When a Hf atom (bonded to 8 O at 2.07 to 2.54 Å; 1.5 Å into the amorphous HfO2 from the interface) in a stack of all-amorphous HfO2-on-SiO2 stack is calculated with r2SCAN ΔSCF on HSE06 geometries (remark: atoms' shifts narrowly missed their lab check; one small model of the interface; the frozen core made Hf's shifts 21% too large in test molecules), the Hf 4f binding energy shift relative to the average inside the amorphous HfO2 is 0.52 eV.